Computed values

Compound; Method; Remark; Electron barrier [eV]; Hole barrier [eV]
cubic CoSi(100)/cubic Lu2O3(100) stack; r²SCAN+rVV10 with HSE06 band edges; this method failed a lab check: a barrier's change between two metals on one substrate; 2.20; 3.51
Gd3Si5 on top of Si(111); r²SCAN with HSE06 band edges; "this method failed its lab check; 4f levels left out"; 0.24; 0.88